First-principles data

Experimentally, AgCl (Fm-3m) has a cohesive energy of 127 kcal/mol. r²SCAN+rVV10 gives rock-salt AgCl (Fm-3m) a cohesion energy of 2.91 eV per atom.
AFQMC predicts that cubic BaZrO3 (#221) (geometry: r2SCAN) has a cohesion energy of 6.89 eV per atom.
r²SCAN+rVV10 gives spinel Sn3N4 a cohesion energy of 4.24 eV per atom.
r2SCAN predicts that MAX-phase V2GeC has a cohesion energy of 5.73 eV per atom.